| compound | symmetry | system | theory | remark | energy of formation [eV] |
|---|---|---|---|---|---|
| La5Ag2Sb | I4/mcm | neutral N interstitial, 32-atom cell, from the pure elements | PET-OMat-S (machine-learned potential) | - | -2.8 |
| La2Ag3Cu2 | C2/m | neutral vacancy on the La sublattice (V_La), 28-atom cell, chemical potentials of the pure elements | PET-OMAD-S (machine-learned potential) | - | 2.5 |
| Ta3Mo2 | R-3m | neutral vacancy on the Ta sublattice (V_Ta) (next to 6 Mo and 8 Ta), 35-atom cell, Ta-rich growth conditions | PET-OMat-S (machine-learned potential) | - | 4.5 |
| Nb2NiAl3 | P63/mmc | neutral Al vacancy, 36-atom cell, from the pure elements | BEEF-vdW | doubtful: it includes the strain energy of another functional's geometry | 3.0 |
| MgAgSn | I4/mmm | neutral vacancy on the Sn sublattice (V_Sn), 30-atom cell, chemical potentials of the pure elements | DFT-LDA | doubtful: it includes the strain energy of another functional's geometry | 0.8 |
| TiSnSSe3 | P3m1 | neutral antisite Se on the S sublattice (Se_S) (next to 3 Ti), 36-atom cell, chemical potentials of the pure elements | HSE06+D3(BJ) | doubtful: it includes the strain energy of another functional's geometry | 0.3 |
| ordered Ga0.25Al0.75As0.75Sb0.25 | Pmm2 | neutral antisite As on the Ga sublattice (As_Ga), 32-atom cell, chemical potentials of the pure elements | TM | doubtful: it includes the strain energy of another functional's geometry | 2.0 |
| W2B3 | Imm2 | neutral vacancy on the W sublattice (V_W) (10-fold site), 25-atom cell, B-rich growth conditions | GGA-PBEsol | - | 1.6 |
| TiMoSn | I4/mmm | neutral Mo-on-Ti antisite, 30-atom cell, from the pure elements | GGA-PBEsol | - | 0.8 |
| PtPd2Cu9 | P4/mmm | neutral Cu vacancy (site 1 of 4), 48-atom cell, from the pure elements | PET-OMat-S (machine-learned potential) | - | 1.3 |
| Ba2As | Pnma | neutral vacancy on the Ba sublattice (V_Ba) (9-fold site), 24-atom cell, As-rich growth conditions | PET-OMat-S (machine-learned potential) | - | -1.1 |
| Ni3Zn4 | P63/m | neutral C interstitial, 28-atom cell, Ni-rich | WC | doubtful: it includes the strain energy of another functional's geometry | 2.0 |
| NbV2Ga2 | C2/m | neutral vacancy on the Nb sublattice (v_Nb), 30-atom cell, chemical potentials of the pure elements | PET-OMat-S (machine-learned potential) | - | 2.1 |
| Zn2PBr | I-42d | neutral H interstitial, 32-atom cell, from the pure elements | GGA-PBEsol | - | 1.6 |
| LaGa3 | P63/mmc | neutral La vacancy, 24-atom cell, Ga-rich | HSE | doubtful: it includes the strain energy of another functional's geometry | 1.6 |
| TiNbPdZn | P4mm | neutral vacancy on the Zn sublattice (V_Zn), 32-atom cell, chemical potentials of the pure elements | MACE-MPA-0 (machine-learned potential) | - | 1.7 |
| ordered Mg0.5Cd0.5Se0.5Te0.5 | Cc | neutral Xe interstitial (Xe_i), 32-atom cell, chemical potentials of the pure elements | r²SCAN | - | 3.4 |
| RuRhAl12 | Amm2 | neutral Rh interstitial, 28-atom cell, from the pure elements | vdW-DF-C09 | doubtful: it includes the strain energy of another functional's geometry | -0.8 |
| MgB2C2 | Pnnm | neutral C interstitial (C_i), 60-atom cell, chemical potentials of the pure elements | GGA-PBEsol | doubtful | 4.2 |
| ordered TaMoS3.5Te0.5 | P3m1 | neutral antisite Ta on the Mo sublattice (Ta_Mo) (site 2 of 2), 36-atom cell, chemical potentials of the pure elements | SCAN+rVV10 | doubtful: it includes the strain energy of another functional's geometry | -0.7 |
| Pt4PdAu | P4/mmm | neutral Pt-on-Au antisite, 24-atom cell, from the pure elements | rSCAN | doubtful: it includes the strain energy of another functional's geometry | 0.0 |
| ScNi2Ga | Fm-3m | neutral vacancy on the Ni sublattice (V_Ni), 32-atom cell, chemical potentials of the pure elements | GGA-PBEsol | - | 0.6 |
| Pd7Cu3 | C2/m | neutral H interstitial (H_i), 30-atom cell, Pd-rich growth conditions | HSE | doubtful: it includes the strain energy of another functional's geometry | -0.2 |
| Ga6AlBAs8 | Pm | neutral antisite B on the As sublattice (B_As) (site 7 of 8), 32-atom cell, chemical potentials of the pure elements | r²SCAN | doubtful | 2.9 |